DFT results

[r²SCAN] KNaCdO2 (C2/c, no. 15): highest lattice vibrational frequency = 499 cm^-1, zone-center wavenumber ν_LO of the highest longitudinal mode = 499 cm^-1, average phonon frequency ⟨ω⟩ = 218 cm^-1, equivalent Debye temperature for the first phonon frequency moment = 419 K, width of the widest forbidden frequency range between phonon bands = 21 cm^-1, vibrational zero-point energy = 40.6 meV per atom
[r²SCAN] Zn2SnGeP4 (I-4, no. 82): frequency of the strongest IR mode = 339 cm^-1, maximum IR mode intensity = 645 km/mol, summed IR intensity ΣI_IR = 2158 km/mol, highest infrared-active longitudinal optical mode frequency = 382 cm^-1
[r2SCAN+U] BiCrTiO6 (P42nm), at 300 K: frequency below which phonons contribute 50% of κ_L in 100 nm grains = 91 cm^-1, frequency below which phonons contribute 90% of κ_L in 100 nm grains = 269 cm^-1
[r2SCAN+rVV10 and r2SCAN] RbDy2CuSe4 (Cmcm, no. 63): frequency of the strongest IR mode = 124 cm^-1, maximum IR mode intensity = 373 km/mol, summed IR intensity ΣI_IR = 1630 km/mol, highest infrared-active longitudinal optical mode frequency = 217 cm^-1
[HSE06+SOC] NiP (Pbca, no. 61), hole carriers: thermoelectric power (TEP) at 300 K with doping of 1e+18 per cubic centimetre = -2 μV/K, thermoelectric power (TEP) at 300 K with doping of 1e+19 per cubic centimetre = -2 μV/K, thermoelectric power (TEP) at 300 K with doping of 1e+20 per cubic centimetre = -2 μV/K, thermoelectric power (TEP) at 300 K with doping of 1e+21 per cubic centimetre = 0 μV/K
[r2SCAN+SOC] LaTiSbO6 (P312), electrons: thermoelectric power (TEP) at 300 K with doping of 1e+18 per cubic centimetre = -524 μV/K, thermoelectric power (TEP) at 300 K with doping of 1e+19 per cubic centimetre = -328 μV/K, thermoelectric power (TEP) at 300 K with doping of 1e+20 per cubic centimetre = -150 μV/K, thermoelectric power (TEP) at 300 K with doping of 1e+21 per cubic centimetre = -44 μV/K
[r²SCAN] La6TaO12 (R-3): average vibrational frequency of the lanthanum atoms = 122 cm^-1, average vibrational frequency of the tantalum atoms = 148 cm^-1, average vibrational frequency of the oxygen atoms = 338 cm^-1
[r2SCAN+SOC] AuN2Te (P-1) (remark: The undoped crystal's own electrons and holes change the coefficient by 10 μV/K or more up to 10¹⁸ per cm³ at 600 K and up to 10¹⁹ at 900 K, and the second set's often at heavier doping and lower temperature too. Those values hang on the gap, and on giving electrons and holes the same relaxation time. r2SCAN usually makes a gap too narrow. HSE06 gives these bands a gap of 1.13 eV): thermoelectric power of the undoped crystal along its lowest-resistivity direction at 600 K = -274 μV/K, thermoelectric power of the undoped crystal along its lowest-resistivity direction at 900 K = -226 μV/K, Seebeck coefficient S of the undoped material at 600 K along the axis of second-highest conductivity = 390 μV/K, Seebeck coefficient S of the undoped material at 900 K along the axis of second-highest conductivity = 293 μV/K, undoped Seebeck coefficient along the third-best conducting direction at 600 K = -666 μV/K, undoped Seebeck coefficient along the third-best conducting direction at 900 K = -482 μV/K
[r²SCAN] KNa2CuO2 (I4mm, no. 107): largest linear electro-optic coefficient = 1.37 pm/V, (n³r)_max = 7.81 pm/V, max. EO figure of merit n³r/ε_r (ε_r parallel to the field) = 0.78 pm/V
[r²SCAN] Zr2FePtBi2 (I-42d, no. 122): highest infrared-active longitudinal optical mode frequency = 268 cm^-1
[HSE06+SOC] Mg(BF4)F (C2/c), electrons: thermoelectric power (TEP) at 300 K with doping of 1e+18 per cubic centimetre = -430 μV/K, thermoelectric power (TEP) at 300 K with doping of 1e+19 per cubic centimetre = -237 μV/K, thermoelectric power (TEP) at 300 K with doping of 1e+20 per cubic centimetre = -82 μV/K
[HSE] K2PdC2 (P-3m1, no. 164): electronic contribution to the dielectric constant = 4.27, refractive index = 2.07, birefringence δ = 0.688, electronic zero-frequency reflectivity R(0) = 0.121, electronic contribution to the polarizability = 14.8 Å³ per formula unit
[r2SCAN+rVV10] Sb8Se9S3 (P-1, no. 2): average on-site IFC (Sb) = 101 N/m, average on-site IFC (Se) = 90 N/m, average on-site IFC (S) = 90 N/m
[r2SCAN+SOC] Cd3O2Cl2 (P2_1/c, no. 14), CB electrons: (PF/τ)_max (300 K) = 2.0 ×10¹⁰ W/(m K² s), (PF/τ)_max (600 K) = 5.6 ×10¹⁰ W/(m K² s), (PF/τ)_max (900 K) = 10 ×10¹⁰ W/(m K² s)
[r2SCAN+SOC] TlScS2 (P6_3/mmc, no. 194), hole carriers (remark: The undoped crystal's own electrons and holes change the coefficient by 10 μV/K or more up to 10¹⁸ per cm³ at 900 K, and the second set's often at heavier doping and lower temperature too. Those values hang on the gap, and on giving electrons and holes the same relaxation time. r2SCAN usually makes a gap too narrow. HSE06 gives these bands a gap of 1.27 eV): thermoelectric power (TEP) at 900 K with doping of 1e+18 per cubic centimetre = 496 μV/K, thermoelectric power (TEP) at 900 K with doping of 1e+19 per cubic centimetre = 338 μV/K, thermoelectric power (TEP) at 900 K with doping of 1e+20 per cubic centimetre = 155 μV/K
[r²SCAN] Cu6SnO8 (Fm-3m, no. 225): average on-site IFC (Cu) = 248 N/m, average on-site IFC (Sn) = 272 N/m, average on-site IFC (O) = 221 N/m